interstitial-type O defect near the interface of an orthorhombic HfO2(100) layer on non-crystalline SiO2, depth of 4.8 Å in amorphous SiO2 from interface 1, 2 Si neighbor(s) in charge state 0, 2 Si neighbor(s) in charge state -2; HSE (remark: one site in one model; the defect moves or rebonds away from this site; its depth differs with its charge; this method missed its lab check); defect effective U parameter centered on charge state -1 -0.66 eV
interstitial carbon near the 4H-SiC(1-100)/SiO2 interface, interface 1, 1.1 Å into a-SiO2, charge +2: bonded to 1 C + 1 O, charge -2: bonded to 1 O; r²SCAN (remark: one site in one model; includes a wider rearrangement of the stack; its rebonding leaves an atom further out short of a bond; the same calculation in HSE06 missed its lab check); defect effective U parameter centered on charge state +1 1.92 eV; defect effective U parameter centered on charge state 0 1.18 eV; defect effective U parameter centered on charge state -1 0.66 eV